{"compound": "gas-phase reaction Hf(N(CH3)2)3Cp + cyclo[NHSiH2NHSiH2] → Hf(cyclo[NSiH2NHSiH2])(N(CH3)2)3 + CpH", "system": "second reactant: a molecular model of a silazane ring of two Si; surface modeled: silicon nitride", "method": "ωB97X-D3(BJ)", "remark": "a structure keeps a stray imaginary mode", "bond distance d(H–N) (reactant 2, reacting bond) [angstrom]": 1.00, "H-N Mayer BO (reacting bond, reactant 2)": 0.96}
{"compound": "hydroxylated anatase TiO2(001), with 4.7 terminal OH per nm²", "system": "surface O atom (bonded to H and 2 Ti, and to Mo of the adsorbate; 1.3 Å below the adsorbate-free surface's top heavy atom) beside the adsorbed product of the step O-H* + MoO2Cl2 → O-MoO2Cl* + HCl, coverage 0.78 per nm²", "method": "r²SCAN on r²SCAN+rVV10 geometries", "remark": "the real surface's full reconstruction is left out; the product may have lower forms", "atoms-in-molecules (AIM) charge on O in the ground state [e]": -1.31, "final-state partial charge on O from Bader analysis, including the charge of the core hole [e]": -0.90}
{"compound": "Ir(211) with adsorbed SiH2F", "method": "r²SCAN+rVV10//rev-vdW-DF2", "remark": "the same calculation in rev-vdW-DF2 missed its lab check; a pose with a barely broken bond is lower; some starts fell apart, so it may be short-lived", "formation energy w.r.t. HF(g) + SiH4(g) + H2(g) [eV]": -2.82}
{"compound": "layered Ruddlesden-Popper perovskite Sr3Ti2O7", "system": "(001) film clamped to the lattice of LaNiO3, space group Ccce", "method": "LDA", "remark": "not checked against measurements", "ΔE_strain relative to the unstrained structure [meV per formula unit]": 167.6, "avg. in-plane stress (tensile +, compressive −) [GPa]": -7.0, "applied biaxial strain (positive for tension) [%]": -2.36}